formula, symmetry, functional, D_calc [g/cm^3], D(EF) [per eV per atom]
Zr7C3Te6, P-31m, OFR2, 6.98, 0.32